Simulation summary

| Crystal | Space group | Theory | Result |
|---|---|---|---|
| Ag2BrCl | P4mm, #99 | r2SCAN | m*_DOS,e 0.25 m_0; electron effective mass in the lightest direction 0.25 m_0; heaviest principal electron mass 0.28 m_0; splitting between the lowest and next conduction bands at the conduction band minimum 1.81 eV; m*_DOS,h 3.95 m_0; mh* along the lightest direction 1.30 m_0 |
| KMo2SbO8 | P-1 | r2SCAN | m*_DOS,e 9.95 m_0; electron effective mass in the lightest direction 3.05 m_0; splitting between the lowest and next conduction bands at the conduction band minimum 0.35 eV; m*_DOS,h 3.20 m_0; mh* along the lightest direction 0.50 m_0; largest principal effective mass of holes 24.61 m_0 |
| TlSbS2 | P21/c | r2SCAN+rVV10 | m*_DOS,e 1.23 m_0; electron effective mass in the lightest direction 0.26 m_0; heaviest principal electron mass 0.59 m_0; splitting between the lowest and next conduction bands at the conduction band minimum 0.04 eV; m*_DOS,h 0.54 m_0; mh* along the lightest direction 0.25 m_0 |
| Ag2ZnTeI2 | P63mc, #186 | r2SCAN+rVV10 | m*_DOS,e 0.15 m_0; electron effective mass in the lightest direction 0.14 m_0; heaviest principal electron mass 0.19 m_0; splitting between the lowest and next conduction bands at the conduction band minimum 0.44 eV; m*_DOS,h 1.58 m_0; mh* along the lightest direction 0.92 m_0 |